Calculated properties

- TiMo$_2$TaS$_8$ (No. 187), neutral tantalum antisite on the molybdenum site (Ta$_\text{Mo}$), 36-atom cell, from the pure elements: PET-OMat-S (machine-learned potential) (remark: doubtful: it includes the strain energy of another functional's geometry) formation energy E$_f$ -0.7 eV
- Mg$_5$Ni$_3$O$_8$ (No. 166), neutral nickel antisite on the magnesium site (Ni$_\text{Mg}$) (site 1 of 3), 32-atom cell, from the pure elements: vdW-DF-C09 (remark: doubtful: it includes the strain energy of another functional's geometry) formation energy E$_f$ 4.5 eV
- SrMg$_2$YAu$_4$ (No. 166), neutral gold antisite on the magnesium site (Au$_\text{Mg}$), 32-atom cell, from the pure elements: DFT-r2SCAN formation energy E$_f$ 0.2 eV
- WNi$_6$Ga (No. 123), neutral tungsten vacancy (V$_\text{W}$), 32-atom cell, from the pure elements: MS0 (remark: doubtful: it includes the strain energy of another functional's geometry) formation energy E$_f$ 1.2 eV
- TiSn$_2$PtS$_8$ (No. 10), neutral sulfur antisite on the tin site (S$_\text{Sn}$) (site 1 of 2), 24-atom cell, from the pure elements: SevenNet-0 (machine-learned potential) (remark: doubtful: it includes the strain energy of another functional's geometry) formation energy E$_f$ 2.7 eV
- HfNb2VN4 (P3m1), neutral N vacancy (next to 3 Hf, 1 N and 3 V), 32-atom cell, from the pure elements: DFT-HSE06 (remark: doubtful: it includes the strain energy of another functional's geometry) formation energy E$_f$ 2.6 eV
- Mn$_2$SCl$_2$ (No. 12), neutral chlorine antisite on the sulfur site (Cl$_\text{S}$), 30-atom cell, from the pure elements: DFT-r2SCAN (remark: doubtful: it includes the strain energy of another functional's geometry) formation energy E$_f$ 1.1 eV
- V$_2$Pt$_3$Se$_5$Te$_5$ (No. 1), neutral platinum interstitial (Pt$_\text{i}$), 30-atom cell, from the pure elements: r²SCAN+rVV10 (remark: doubtful: it includes the strain energy of another functional's geometry) formation energy E$_f$ 0.5 eV